We ran r²SCAN on zinc silicon nitride (ZnSiN2) (#122) and found that its B_0 is 217 GPa.
We ran r²SCAN on CoPd5Si2 (cobalt palladium silicide) (#2) and found that its B_0 is 165 GPa.
We ran r²SCAN on HfZn3 intermetallic (#164) and found that its B_0 is 113 GPa.
When Ba2Ni2CuN2 (barium nickel copper nitride) (#15) is calculated with GGA-PBEsol, the B_0 is 78 GPa.
We ran r²SCAN on KNaBa2CrRu2TaO12 (#67) and found that its B_0 is 179 GPa.
When Nb3VN4 (niobium vanadium nitride) (#194) is calculated with r²SCAN, the B_0 is 312 GPa.
We ran r²SCAN+rVV10 on MnTi3Se6S2 (#12) and found that its B_0 is 36 GPa.
We ran r²SCAN on MnCo2B4 (manganese cobalt boride) (#71) and found that its B_0 is 265 GPa.
When sodium hexafluorophosphate (NaPF6) (#225) is calculated with r²SCAN, the B_0 is 27 GPa.
When Ag3Ni2O6 (silver nickel oxide) (#12) is calculated with r²SCAN, the B_0 is 115 GPa.
When Na3AlRu2Si2O12 (#142) is calculated with r²SCAN, the B_0 is 126 GPa.
We ran GGA-PBEsol on LiRh2O4 spinel and found that its B_0 is 118 GPa.